DFT results

1. cubic ZrRh2Ga [Fm-3m]: r2SCAN meta-GGA calculated band gap 0.00 eV
2. tetragonal Ba3Bi2O7 [I4/mmm]: HSE06 hybrid DFT calculated band gap 0.00 eV